First-principles data

r2SCAN gives orthorhombic Fe<sub>5</sub>Mn<sub>3</sub> (Cmmm, No. 65) a shear modulus G of 59 GPa and an E of 151 GPa.

r2SCAN gives the (310) tetragonal In<sub>3</sub>Y<sub>2</sub> surface (P4/mbm, No. 127) a surface energy per unit area of 0.95 J/m².

r²SCAN+rVV10 predicts that PrIrCl (P-3m1) (remark: 4f levels left out) has a calculated band-gap energy of 0.00 eV.

r²SCAN+rVV10 predicts that monoclinic BaBS<sub>3</sub> (P2<sub>1</sub>/c, No. 14) has a mean atomic volume of 27.6 Å³ per atom.